Q: What does MS2 give for Se substituting for B in KB6 (space group Pm-3m) (1 in 24)?
A: The mean density of states in a window of roughly ±0.4 eV centred on EF is 0.112 states/eV per atom.

Q: What does DFT (r2SCAN) give for a film, in (001) orientation, of SnTiZr (thickness ≈ 8 Å, indices referred to the ordered cell, Pb substituted for the outermost Sn)?
A: The mean density of states in a window of roughly ±0.2 eV centred on EF is 1.328 states/eV per atom.

Q: What does MS0 give for a neutral Ba vacancy (VBa) in BaP2Pd4Sn (space group P4/mmm, tetragonal) (32-atom simulation cell)?
A: The mean density of states in a window of roughly ±0.4 eV centred on EF is 0.557 states/eV per atom.

Q: What does DFT (LDA) give for substitutional Re on the Si site (ReSi) in Zr2Si (dizirconium silicide) (space group I4/mcm, tetragonal) (25% Re substitution)?
A: The mean density of states in a window of roughly ±0.4 eV centred on EF is 0.914 states/eV per atom.